| compound | space group | system | theory | remark | result |
|---|---|---|---|---|---|
| Cs2Hg2Br2I3Cl | Pm | -1.6% uniaxial strain along [001] | HSE06 | doubtful: it relaxed to a cell whose proportions differ from the given one's by over 8% | theoretical band gap 3.39 eV |
| Hg$_4$SSe$_2$Te | I$\bar{4}$2m, no. 121 | - | PBEsol | - | atomic volume 29.4 Å³/atom |